DFT results

According to r2SCAN+rVV10, famatinite Cu3SbS4 in I-42m, No. 121 has a −ΔE_rxn for O2 uptake of 4.01 eV per molecule and a first-step O2 uptake by mass of 7.3 %.
At the r2SCAN+rVV10 level, orthorhombic copper(II) telluride shows a −ΔE_rxn for O2 uptake of 3.30 eV per molecule and a first-step O2 uptake by mass of 7.2 %.
According to r2SCAN, zinc germanium nitride (ZnGeN2) in P-4m2, No. 115 (remark: the crystal is unstable) has a −ΔE_rxn for O2 uptake of 5.15 eV per molecule.
According to r2SCAN+rVV10, RbNdS2 in R-3m, No. 166 has a −ΔE_rxn for O2 uptake of 4.99 eV per molecule and a first-step O2 uptake by mass of 10.9 %.